Simulation summary

| compound | space group | theory | result |
|---|---|---|---|
| barium calcium gold phosphide BaCaAu2P2 | P-3m1 | DFT-r2SCAN | interband ε2 (3 eV) 13; interband ε2 (5 eV) 8.0 |
| calcium magnesium nickel germanide Ca2MgNi3Ge4 | P-4m2 | DFT-r2SCAN | interband ε2 (0.5 eV) 74; interband ε2 (0.75 eV) 39; interband ε2 (1 eV) 25; interband ε2 (1.25 eV) 21; interband ε2 (1.5 eV) 17; interband ε2 (2 eV) 11 |
| Ni5Ga3 | Cmmm | DFT-r2SCAN | interband ε2 (3 eV) 8.7; interband ε2 (5 eV) 11 |
| Mg-In-Ga compound Mg8InGa2 | P-1 | DFT-r2SCAN | interband ε2 (3 eV) 5.0; interband ε2 (5 eV) 0.99 |
| Nb4InC2P | P-6m2 | DFT-r2SCAN | interband ε2 (3 eV) 18; interband ε2 (5 eV) 11 |
| W-Rh-Pt compound WRh4Pt4 | P1 | DFT-r2SCAN | interband ε2 (0.5 eV) 215; interband ε2 (0.75 eV) 127; interband ε2 (1 eV) 84; interband ε2 (1.25 eV) 67; interband ε2 (1.5 eV) 54; interband ε2 (2 eV) 38 |
| Nb-Rh-Pd compound NbRhPd2 | I4/mmm | DFT-r2SCAN | interband ε2 (0.5 eV) 57; interband ε2 (0.75 eV) 37; interband ε2 (1 eV) 34; interband ε2 (1.25 eV) 37; interband ε2 (1.5 eV) 30; interband ε2 (2 eV) 48 |
| Pr-Zn compound PrZn | Pm-3m | DFT-r2SCAN | interband ε2 (3 eV) 12; interband ε2 (5 eV) 4.6 |
| Y8GeAs4S3 | R-3m | DFT-r2SCAN | interband ε2 (0.5 eV) 7.8; interband ε2 (0.75 eV) 2.5; interband ε2 (1 eV) 2.0; interband ε2 (1.25 eV) 5.0; interband ε2 (1.5 eV) 6.8; interband ε2 (2 eV) 6.0 |
| Zn-Ga-Al compound Zn3Ga3Al2 | P-1 | DFT-r2SCAN | interband ε2 (3 eV) 9.3; interband ε2 (5 eV) 1.6 |
| Ba-Al compound BaAl5 | P6/mmm | DFT-r2SCAN | interband ε2 (0.5 eV) 77; interband ε2 (0.75 eV) 72; interband ε2 (1 eV) 47; interband ε2 (1.25 eV) 27; interband ε2 (1.5 eV) 24; interband ε2 (2 eV) 27 |
| Fe-Co-Al compound Fe2CoAl | Immm | DFT-r2SCAN | interband ε2 (0.5 eV) 37; interband ε2 (0.75 eV) 26; interband ε2 (1 eV) 22; interband ε2 (1.25 eV) 17; interband ε2 (1.5 eV) 15; interband ε2 (2 eV) 16 |
| Ba-Au compound Ba3Au4 | Immm | DFT-r2SCAN | interband ε2 (0.5 eV) 28; interband ε2 (0.75 eV) 14; interband ε2 (1 eV) 13; interband ε2 (1.25 eV) 16; interband ε2 (1.5 eV) 19; interband ε2 (2 eV) 9.4 |
| MnCrS4 | P2/m | r²SCAN+rVV10 | interband ε2 (3 eV) 12; interband ε2 (5 eV) 7.0 |
| La-Zr compound LaZr8 | I4/mmm | DFT-r2SCAN | interband ε2 (0.5 eV) 96; interband ε2 (0.75 eV) 50; interband ε2 (1 eV) 46; interband ε2 (1.25 eV) 38; interband ε2 (1.5 eV) 29; interband ε2 (2 eV) 21 |
| La-Ru-Ir compound La4RuIr | Cmmm | DFT-r2SCAN | interband ε2 (0.5 eV) 18; interband ε2 (0.75 eV) 31; interband ε2 (1 eV) 31; interband ε2 (1.25 eV) 35; interband ε2 (1.5 eV) 35; interband ε2 (2 eV) 17 |
| Sc4Pt3Au | R-3m | DFT-r2SCAN | interband ε2 (0.5 eV) 86; interband ε2 (0.75 eV) 19; interband ε2 (1 eV) 9.8; interband ε2 (1.25 eV) 7.0; interband ε2 (1.5 eV) 6.0; interband ε2 (2 eV) 5.2 |
| strontium palladium silver antimonide Sr2Pd4AgSb3 | P-4m2 | DFT-r2SCAN | interband ε2 (0.5 eV) 39; interband ε2 (0.75 eV) 26; interband ε2 (1 eV) 22; interband ε2 (1.25 eV) 15; interband ε2 (1.5 eV) 14; interband ε2 (2 eV) 11 |
| BaCa2Mg | P4mm | DFT-r2SCAN | interband ε2 (3 eV) 3.8; interband ε2 (5 eV) 2.3 |
| Pt-Ag-Zn compound PtAg2Zn3 | Cmmm | DFT-r2SCAN | interband ε2 (3 eV) 7.0; interband ε2 (5 eV) 4.9 |
| Ta5Si3B | P6_3/mcm | DFT-r2SCAN | interband ε2 (3 eV) 15; interband ε2 (5 eV) 11 |
| Sc2Zn3Al3 | Amm2 | DFT-r2SCAN | interband ε2 (0.5 eV) 69; interband ε2 (0.75 eV) 44; interband ε2 (1 eV) 39; interband ε2 (1.25 eV) 33; interband ε2 (1.5 eV) 33; interband ε2 (2 eV) 23 |
| Ir-In-Ga compound Ir2InGa2 | I4/mmm | DFT-r2SCAN | interband ε2 (3 eV) 14; interband ε2 (5 eV) 11 |
| Ti-Ta-Nb compound Ti2Ta2Nb5 | P-1 | DFT-r2SCAN | interband ε2 (0.5 eV) 180; interband ε2 (0.75 eV) 77; interband ε2 (1 eV) 37; interband ε2 (1.25 eV) 23; interband ε2 (1.5 eV) 17; interband ε2 (2 eV) 13 |